Calculated properties

* Rb3PtO4 (space group I4/mmm), neutral Rb interstitial, 32-atom cell: GGA-PBEsol density of states within about 0.4 eV of the Fermi level 0.917 states/eV per atom
* ordered Sn0.4375Ge0.375Si0.1875 (space group P3m1, No. 156), Sb on the Sn site (site 5 of 7), sublattice concentration 1/21: HSE density of states within about 0.4 eV of the Fermi level 0.147 states/eV per atom
* Co2Hf (space group Fd-3m, No. 227), neutral antisite Co on the Hf sublattice, 24-atom supercell: SCAN density of states within about 0.4 eV of the Fermi level 0.714 states/eV per atom, spin polarisation near the Fermi level -32.05 %, net spin moment of the cell 19.78 μB, largest spin moment on one atom 1.790 μB
* Pt2NiPdGe2 (space group P-4m2): r²SCAN density of states within about 0.4 eV of the Fermi level 0.233 states/eV per atom, energy of mixing from PtNiGe and PtPdGe in the P4/nmm structure 20.50 meV/atom
* Ca2PtZn3Ga4 (space group P-4m2): r²SCAN+SOC density of states within about 0.4 eV of the Fermi level 0.413 states/eV per atom
* Cu5Ni6Pt3 (space group Cm, No. 8): GGA-PBEsol density of states within about 0.4 eV of the Fermi level 1.186 states/eV per atom, spin polarisation near the Fermi level -36.30 %, largest spin moment on one atom 0.634 μB
* Cu2FeSnS4 (space group P-42m): GGA-PBEsol density of states within about 0.4 eV of the Fermi level 0.404 states/eV per atom, spin polarisation near the Fermi level -47.32 %, largest spin moment on one atom 2.936 μB
* LaIr4B4 (space group P42/n): MS0 density of states within about 0.4 eV of the Fermi level 0.316 states/eV per atom